With rev-vdW-DF2, we obtain for the band of the Si-B stretch of BH2 bonded to two Si (mixed with the wag of BH2 bonded to two Si; motion of the slab's own bonds; the higher in wavenumber of 2 such; one mode per cell) at the reacting site after the step BH3(g) + H* → BH2* + H2(g) (at a surface Si atom) on Si(001)(2×1)-H (lateral cell size 2.4 nm²) (remark: not checked against measurements; the product may have lower forms) an IIR per cell (E ⊥ surface) of 0.9 km/mol.